Simulation summary

Within r²SCAN+rVV10, Nb2Se9 (P-1) is found to have a magnetization M of 0.0 μ_B/atom.